rev-vdW-DF2 gives CO adsorbed on Al/Co-terminated CoAl(110) precovered with 6.6 AlCl per nm² (0.91 nm² cell) a shortest bond from adsorbate C to surface Co of 1.73 Å and a C-O bond length within the adsorbate of 1.17 Å.